Calculated properties

crystal & space group & case & functional & remark & result \\
\hline
hexagonal ZrO & - & - & DFT (r2SCAN) & - & formation energy -2.91 eV per atom \\
tetragonal MgZnTe$_2$ & I$\bar{4}$2d & - & DFT (PBEsol) & - & formation energy -0.60 eV per atom \\
monoclinic MgCdSSe & Cm & - & DFT (r2SCAN) & - & volume 25.7 Å³ per atom \\
rhombohedral Sc$_4$RuRh$_2$Sn & R$\bar{3}$m & neutral $\mathrm{Sc_{Ru}}$ center, 32-atom supercell, referenced to the pure elements & rMS-RPBEl & doubtful: it includes the strain energy of another functional's geometry & formation energy 2.41 eV \\
rhombohedral LaTlSeTe(11$\bar{2}$0) surface & R3m & film thickness 8.9 Å & DFT (PBEsol) & - & surface energy 0.53 J/m² \\
TaW$_2$S$_4$Se$_2$ & - & vanadium substituting for tantalum in a sheet, on 1 of 5 sublattice sites & TM & - & density of states within about 0.4 eV of the Fermi level 0.333 states/eV per atom; spin polarisation near the Fermi level -2.30 %; largest spin moment on one atom 0.636 μB \\
orthorhombic ZrTiN(1 0 0) surface & Pmmn & film thickness 9.5 Å & r²SCAN+SOC & - & work function 2.90 eV \\
orthorhombic Sr$_2$Pt$_4$Ga$_3$Bi & C222 & neutral $\mathrm{V_{Sr}}$ center, 30-atom supercell & DFT (r2SCAN) & - & density of states within about 0.4 eV of the Fermi level 0.435 states/eV per atom \\
tetragonal TiPd$_2$(0 0 1) surface & I4/mmm & film thickness 8.6 Å & HISS & doubtful: it includes the strain energy of another functional's geometry & surface energy 1.83 J/m² \\
CuBiO$_3$ & - & thin (001)-oriented layer, ~13 Å thick, indexed on the ordered crystal's axes, outermost Bi replaced by Sb & HLE16 & - & ionization potential 7.66 eV \\
CaMgSi2P4 & I-4 & (100) surface, 6.3 Å film & TASK & - & ionization potential 5.69 eV \\
tetragonal AgCu$_2$SbTe$_4$ & I$\bar{4}$2m & neutral $\mathrm{V_{Sb}}$ center, 40-atom supercell & DFT (r2SCAN) & - & density of states within about 0.4 eV of the Fermi level 0.464 states/eV per atom \\
Zr6FeBi2 & P31m & - & DFT (LDA) & - & density of states within about 0.4 eV of the Fermi level 1.019 states/eV per atom \\
wolframite-type MgMoO$_4$ & - & $\mathrm{Hf_{Mo}}$ center, on 1 of 4 sublattice sites & r²SCAN+rVV10 & - & substitution energy 0.49 eV \\
rhombohedral NaRuBi$_2$O$_6$ & R3 & neutral $\mathrm{Ru_{Bi}}$ center (site 1 of 2), 30-atom supercell & DFT (PBEsol) & - & density of states within about 0.4 eV of the Fermi level 0.534 states/eV per atom \\
PtNiAl$_2$ & - & thin (110)-oriented layer, approximately 8 Å thick, with Fe on the outermost Al sites & DFT (r2SCAN) & - & work function 4.68 eV \\
Nb4Pt & Fmmm & neutral Pt-on-Nb antisite (next to 10 Nb and 4 Pt), 35-atom cell, Nb-rich & SevenNet-l3i5 (machine-learned potential) & - & formation energy 0.11 eV \\
MgHg2Zn2Te5 & R3m & (11-20) surface, 8.9 Å film & HISS & - & electron affinity 3.63 eV \\
Mg2NiSi & P63/mmc & - & PET-OMat-S (machine-learned potential) & - & bulk modulus 79 GPa \\
tetragonal CdZnS$_2$ & P$\bar{4}$m2 & neutral $\mathrm{S_{i}}$ center, 32-atom supercell & GW (G0W0@PBEsol) & - & calculated widest gap near the Fermi level 1.914 eV; calculated gap between filled and empty levels 1.914 eV \\
monoclinic Ti$_2$Nb$_4$Ni$_9$ & Cm & - & TM & - & density of states within about 0.4 eV of the Fermi level 0.968 states/eV per atom \\
trigonal CaBe$_2$P$_2$(10$\bar{1}$1) surface & P$\bar{3}$m1 & film thickness 8.7 Å & WC & - & ionization potential 3.90 eV \\
monoclinic Rb$_2$Se$_5$ & C2/m & - & WC & - & mean electron effective mass 0.29 electron masses \\
orthorhombic InAlN$_2$ & Pna2$_1$ & - & hybrid DFT (HSE06) & - & lattice constant a 5.708 Å; lattice constant b 6.632 Å; lattice constant c 5.347 Å; density 5.573 g/cm³; mean distance to the nearest neighbour 1.951 Å; shortest distance between two atoms 1.881 Å \\
tetragonal Y$_2$FeZnC & P4/mmm & neutral $\mathrm{Y_{Zn}}$ center, 30-atom supercell & DFT (r2SCAN) & doubtful & net spin moment of the cell 1.758 μB \\
hexagonal BaBrI & P$\bar{6}$2m & - & DFT (r2SCAN) & - & volume 37.7 Å³ per atom \\
tetragonal Ba$_2$CuSi$_2$O$_7$ & P$\bar{4}$2$_1$m & - & r²SCAN0 & - & largest spin moment on one atom 0.821 μB \\
MnFe2Al3 & - & (101) film, about 8 Å thick ({310} on the underlying cubic axes), with In for the outermost Al & DFT (PBEsol) & - & calculated band gap 0.00 eV \\
AgZnInSe3 & Cm & Pb substituting for In, 1 in 6 & LMBJ & - & calculated widest gap near the Fermi level 1.027 eV; calculated gap between filled and empty levels 0.000 eV \\
orthorhombic WGa$_2$SbO$_8$ & Cmmm & - & DFT (r2SCAN) & doubtful: the cells may be in different spin or electronic states, so their differences needn't come from the stated change & mean distance to the nearest neighbour 1.959 Å; mean distance from W to its 6 nearest neighbours 1.952 Å \\
tetragonal BaNbAs & P4/nmm & neutral $\mathrm{V_{As}}$ center, 48-atom supercell, referenced to the pure elements & DFT (r2SCAN) & - & formation energy 4.74 eV \\
trigonal NbMo$_3$Se$_6$Te$_2$ & P3m1 & neutral $\mathrm{V_{Mo}}$ center (site 2 of 3), 36-atom supercell, referenced to the pure elements & r²SCAN+rVV10 & - & formation energy 4.13 eV \\